{"compound": "AuSn3As", "space_group": "#12", "method": "r2SCAN+rVV10", "formation energy [eV per atom]": 0.0}
{"compound": "Rh4PdZn5", "space_group": "#123", "method": "r²SCAN", "formation energy [eV per atom]": -0.5}
{"compound": "YZrRuIr", "space_group": "#216", "method": "r²SCAN", "formation energy [eV per atom]": -0.7}
{"compound": "Ba2FeS3", "space_group": "Pnma", "method": "r2SCAN+rVV10", "formation energy [eV per atom]": -1.8}
{"compound": "Li2Cu2PoO6", "space_group": "C2/m", "method": "r²SCAN", "formation energy [eV per atom]": -1.1}
{"compound": "HfRhIrAl", "space_group": "I-4m2", "method": "r²SCAN", "formation energy [eV per atom]": -1.1}
{"compound": "NaAs2S3", "space_group": "#8", "method": "r2SCAN+rVV10", "formation energy [eV per atom]": -0.4}
{"compound": "P2Se", "space_group": "#11", "method": "r2SCAN+rVV10", "formation energy [eV per atom]": 0.0}
{"compound": "Cs2NaBP2", "space_group": "#12", "method": "r2SCAN+rVV10", "formation energy [eV per atom]": -0.6}
{"compound": "Li3LaSe3", "space_group": "#148", "method": "r²SCAN", "formation energy [eV per atom]": -1.7}
{"compound": "Ca6Cu3Ge5", "space_group": "#8", "method": "r²SCAN", "formation energy [eV per atom]": -0.6}
{"compound": "CeEuCoH6", "space_group": "#216", "method": "r²SCAN", "formation energy [eV per atom]": -0.6}
{"compound": "Ca2MgAu2Ga3", "space_group": "#8", "method": "r²SCAN", "formation energy [eV per atom]": -0.6}
{"compound": "NiPd", "space_group": "#166", "method": "r²SCAN", "formation energy [eV per atom]": 0.0}
{"compound": "Np2Mo3Si4", "space_group": "#14", "method": "r²SCAN", "formation energy [eV per atom]": -0.6}
{"compound": "La2Np2O7", "space_group": "#227", "method": "r²SCAN", "formation energy [eV per atom]": -3.7}